| formula | symmetry | system | method | calculated band gap [eV] |
|---|---|---|---|---|
| monoclinic Au2P3 | C2/m | +0.8% [010] uniaxial strain | DFT-LDA | 0.0 |